{"formula": "2H-WSe2", "sg": "P6_3/mmc, no. 194", "case": "neutral W vacancy", "xc": "r2SCAN+rVV10", "M_tot(with vacancy) − M_tot(pristine) [Bohr magnetons]": 0.00}
{"formula": "Ta7Sb2Se", "sg": "Pmm2, no. 25", "xc": "DFT (r2SCAN)", "ΔEf [eV atom⁻¹]": -0.13}
{"formula": "TiN", "xc": "DFT (r2SCAN)", "bulk modulus [GPa]": 298, "experimental value": "bulk modulus = 288 GPa (rock salt (B1))"}
{"formula": "SnGa2ZnN4", "sg": "Pmn2_1, no. 31", "xc": "DFT (r2SCAN)", "ΔEf [eV atom⁻¹]": -0.36}
{"formula": "NbAlBa2O6", "sg": "Fm-3m, no. 225", "xc": "DFT (r2SCAN)", "ΔEf [eV atom⁻¹]": -3.23}
{"formula": "Nb2Cu2GeSi", "sg": "P4mm", "xc": "DFT (r2SCAN)", "ρ [g cm⁻³]": 7.99, "E_compound − E_competing phases [meV per atom]": 0, "E_coh per atom [eV atom⁻¹]": 5.30, "N(EF) [per eV per atom]": 0.17}
{"formula": "Sc3Bi2SbO12", "sg": "P2/c, no. 13", "case": "gap: HSE06, wavelength: 589, thickness: 500", "xc": "r2SCAN with spin-orbit coupling, by independent particles and with the shift to HSE06's gap, at long wavelengths", "n(0) (IPA, with SOC)": 2.13, "static birefringence Δn (IPA, with SOC)": 0.071}
{"formula": "Th2Al16Cu12TlNaO48", "sg": "F23, no. 196", "case": "(111) surface plane", "xc": "DFT (r2SCAN)", "remark": "may be polar", "surface energy per unit area [J/m²]": 1.84}
{"formula": "rock-salt NaF", "sg": "Fm-3m", "xc": "TDDFT on the F centre (PBE0, in an embedded cluster)", "TDDFT mean energy of the F-centre absorption band [eV]": 4.31, "F-centre excitation energy (lowest band component, TD-DFT) [eV]": 4.31, "TD-DFT splitting of the F-centre absorption band [eV]": 0.00}
{"formula": "SnPd2Ba", "sg": "Pmmn, no. 59", "xc": "DFT (r2SCAN)", "cell volume per atom [A^3/atom]": 26.0}
{"formula": "Hg3CdIn2O10B2", "sg": "Pbam, no. 55", "xc": "DFT (r2SCAN)", "bulk modulus [GPa]": 112}
{"formula": "Sc2Te3", "sg": "C2/m, no. 12", "xc": "DFT (r2SCAN)", "calculated energy band gap [eV]": 0.31}
{"formula": "Ti5N2", "sg": "C2/c, no. 15", "case": "(21-1) surface plane", "xc": "DFT (r2SCAN)", "work function φ [eV]": 3.21}
{"formula": "YCu2Al3", "sg": "P6/mmm", "xc": "DFT (r2SCAN)", "spin polarization of the current (negative for minority spin) [%]": 0.00, "min. plasma freq. over all directions [eV]": 4.27, "highest Drude plasma frequency along any direction [eV]": 4.77, "ρλ [10⁻¹⁶ Ω m²]": 17.9, "ρλ along the best axis [10⁻¹⁶ Ω m²]": 16.4, "highest ρλ among the transport axes [10⁻¹⁶ Ω m²]": 22.2}
{"formula": "Ag2VO4H", "sg": "P2_1, no. 4", "case": "(001) surface plane", "xc": "r2SCAN+rVV10", "surface energy per unit area [J/m²]": 0.33}
{"formula": "Zr4Si4As2SeS", "sg": "Amm2, no. 38", "xc": "DFT (r2SCAN)", "ρ [g cm⁻³]": 5.70, "E_compound − E_competing phases [meV per atom]": 147, "E_coh per atom [eV atom⁻¹]": 5.33, "N(EF) [per eV per atom]": 0.29}
{"formula": "ZnAgZr2", "sg": "Fm-3m, no. 225", "xc": "DFT (r2SCAN)", "bulk modulus [GPa]": 111}
{"formula": "V4TlSe4S4", "sg": "Cm, no. 8", "case": "(001) surface plane, another cut of the same face", "xc": "DFT (r2SCAN)", "surface energy per unit area [J/m²]": 0.12}
{"formula": "AlGaTeO6", "sg": "P4_2nm, no. 102", "xc": "DFT (r2SCAN)", "modulus of elasticity in shear [GPa]": 130, "E [GPa]": 325}
{"formula": "Ni4CoSb4Te", "sg": "Cmcm, no. 63", "xc": "DFT (r2SCAN)", "cell volume per atom [A^3/atom]": 17.4}
{"formula": "Mo3CH3", "sg": "P3m1, no. 156", "xc": "DFT (r2SCAN)", "ρ [g cm⁻³]": 8.48, "E_compound − E_competing phases [meV per atom]": 157, "E_coh per atom [eV atom⁻¹]": 4.50, "N(EF) [per eV per atom]": 0.23}
{"formula": "HfSc2Ba3O8", "sg": "P4/mmm, no. 123", "xc": "DFT (r2SCAN)", "bulk modulus [GPa]": 130}
{"formula": "YAgCs2Br4Cl2", "sg": "I4/mmm, no. 139", "xc": "r2SCAN+rVV10", "ΔEf [eV atom⁻¹]": -1.96}
{"formula": "AlRh2Fe7", "sg": "P4/mmm, no. 123", "xc": "DFT (PBEsol)", "magnetic moment [μB/atom]": 1.76}